First-principles data

Within r2SCAN+rVV10, Mn on the Zn site (Mn_{Zn}) in MgZnSe2 [P-4m2, tetragonal] (an ordered alloy) is found to have a distance from the Mn atom to its nearest neighbour, Se (charge +1) of 2.48 Å, a displacement of the Mn atom from the lattice site (charge +1) of 0.01 Å, a distance from the Mn atom to its nearest neighbour, Se (charge 0) of 2.53 Å and a displacement of the Mn atom from the lattice site (charge 0) of 0.01 Å.